Simulation summary

HSE06 on r²SCAN geometries run on indium zinc oxide (amorphous, 2 In per 1 Zn), H on metal at an O vacancy holding one H (charge +1) (remark: such values missed their lab check, which had only other elements; a learned potential made the glass; some sites aren't minima in HSE06; some sites include a lasting rearrangement of the glass) finished: site-averaged ²H quadrupolar coupling magnitude abs(C_Q) over 5 sites bonded to 1 In and 1 Zn = 0.062 MHz
HSE06 on r²SCAN geometries run on gallium zinc oxide (amorphous, 2 Ga per 1 Zn), hydroxyl's H at interstitial H (charge -1; with two electrons trapped on metals) (remark: such values missed their lab check, which had only other elements; a learned potential made the glass; some sites may ionize in a larger cell; some sites aren't minima in HSE06; most sites include a lasting rearrangement of the glass) finished: absolute ²H quadrupole coupling constant C_Q, averaged over the 10 sites where the attached O is coordinated by 1 Ga and 2 Zn = 0.229 MHz
HSE06 on r²SCAN geometries run on amorphous indium gallium zinc oxide with an atomic ratio of In:Ga:Zn = 5:1:3, H on metal at an O vacancy holding two H (charge +2) (remark: such values missed their lab check, which had only other elements; a learned potential made the glass; some sites include a lasting rearrangement of the glass) finished: avg. absolute ²H QCC (C_Q, 6 sites) = 0.053 MHz, ²H quadrupole coupling e²qQ/h (C_Q), smallest magnitude among 6 sites = 0.045 MHz, magnitude of the ²H NQCC C_Q, highest of 6 sites = 0.066 MHz, 1σ dispersion in the magnitude of C_Q (e²qQ/h) for ²H over 6 sites = 0.009 MHz
HSE06 on r²SCAN geometries run on amorphous indium gallium zinc oxide with an atomic ratio of In:Ga:Zn = 2:3:1, H on metal at an O vacancy holding one H (charge -1; with two electrons trapped on metals) (remark: such values missed their lab check, which had only other elements; a learned potential made the glass; some sites may ionize in a larger cell; some sites aren't minima in HSE06; some sites include a lasting rearrangement of the glass; most sites are probably less stable than at charge +1) finished: site-averaged ²H quadrupolar coupling magnitude abs(C_Q) over 11 sites bonded to 1 In and 1 Ga = 0.069 MHz, site-averaged ²H quadrupolar coupling magnitude abs(C_Q) over 3 sites bonded to 1 In and 1 Zn = 0.045 MHz
LAK on r²SCAN geometries run on amorphous indium gallium zinc oxide with an atomic ratio of In:Ga:Zn = 10:1:1, H on metal at an O vacancy holding two H (charge +2) (remark: such values missed their lab check, which had only other elements; a learned potential made the glass; some sites include a lasting rearrangement of the glass) finished: avg. absolute ²H QCC (C_Q, 7 sites) = 0.056 MHz, ²H quadrupole coupling e²qQ/h (C_Q), smallest magnitude among 7 sites = 0.022 MHz, magnitude of the ²H NQCC C_Q, highest of 7 sites = 0.077 MHz, 1σ dispersion in the magnitude of C_Q (e²qQ/h) for ²H over 7 sites = 0.021 MHz
HSE06 on r²SCAN geometries run on indium zinc oxide (amorphous, 1 In per 3 Zn), hydroxyl's H at interstitial H (charge +1) (remark: such values missed their lab check, which had only other elements; a learned potential made the glass; some sites include a lasting rearrangement of the glass) finished: absolute ²H quadrupole coupling constant C_Q, averaged over the 8 sites where the attached O is coordinated by 1 In and 2 Zn = 0.238 MHz, mean magnitude of the nuclear quadrupole coupling constant C_Q of ²H over the 12 sites whose O is bonded to 3 Zn = 0.219 MHz
r²SCAN run on gallium zinc oxide (amorphous, 1 Ga per 2 Zn), H on metal at interstitial H (charge -1) (remark: such values missed their lab check, which had only other elements; a learned potential made the glass; some sites include a lasting rearrangement of the glass; most sites probably have a lower form) finished: avg. absolute ²H QCC (C_Q, 29 sites) = 0.064 MHz, ²H quadrupole coupling e²qQ/h (C_Q), smallest magnitude among 29 sites = 0.039 MHz, magnitude of the ²H NQCC C_Q, highest of 29 sites = 0.083 MHz, 1σ dispersion in the magnitude of C_Q (e²qQ/h) for ²H over 29 sites = 0.013 MHz, mean abs(C_Q) of ²H over 3 sites coordinated by 1 Ga = 0.077 MHz, site-averaged ²H quadrupolar coupling magnitude abs(C_Q) over 7 sites bonded to 1 Ga and 1 Zn = 0.069 MHz
LAK on r²SCAN geometries run on amorphous indium gallium zinc oxide with an atomic ratio of In:Ga:Zn = 1:3:6, hydroxyl's H at interstitial H (charge -1; with two electrons trapped on metals) (remark: such values missed their lab check, which had only other elements; a learned potential made the glass; some sites may ionize in a larger cell; some sites include a lasting rearrangement of the glass; most sites are probably less stable than at charge +1) finished: avg. absolute ²H QCC (C_Q, 32 sites) = 0.243 MHz, ²H quadrupole coupling e²qQ/h (C_Q), smallest magnitude among 32 sites = 0.182 MHz, magnitude of the ²H NQCC C_Q, highest of 32 sites = 0.303 MHz, 1σ dispersion in the magnitude of C_Q (e²qQ/h) for ²H over 32 sites = 0.036 MHz, absolute ²H quadrupole coupling constant C_Q, averaged over the 7 sites where the attached O is coordinated by 1 Ga and 1 Zn = 0.257 MHz, absolute ²H quadrupole coupling constant C_Q, averaged over the 9 sites where the attached O is coordinated by 1 Ga and 2 Zn = 0.239 MHz
LAK on r²SCAN geometries run on low-density amorphous InGaZnO4 (4.75 g/cm³), H on metal at an O vacancy holding two H (charge 0) (remark: such values missed their lab check, which had only other elements; a learned potential made the glass; some sites include a lasting rearrangement of the glass) finished: avg. absolute ²H QCC (C_Q, 20 sites) = 0.064 MHz, ²H quadrupole coupling e²qQ/h (C_Q), smallest magnitude among 20 sites = 0.031 MHz, magnitude of the ²H NQCC C_Q, highest of 20 sites = 0.099 MHz, 1σ dispersion in the magnitude of C_Q (e²qQ/h) for ²H over 20 sites = 0.019 MHz, site-averaged ²H quadrupolar coupling magnitude abs(C_Q) over 5 sites bonded to 1 Ga and 1 Zn = 0.077 MHz, mean abs(C_Q) of ²H over 3 sites coordinated by 2 In = 0.054 MHz
HSE06 on r²SCAN geometries run on amorphous indium gallium zinc oxide with an atomic ratio of In:Ga:Zn = 2:1:1, H on metal at an O vacancy holding one H (charge +1) (remark: such values missed their lab check, which had only other elements; a learned potential made the glass; some sites include a lasting rearrangement of the glass) finished: site-averaged ²H quadrupolar coupling magnitude abs(C_Q) over 4 sites bonded to 1 In and 1 Ga = 0.067 MHz, site-averaged ²H quadrupolar coupling magnitude abs(C_Q) over 3 sites bonded to 1 In and 1 Zn = 0.064 MHz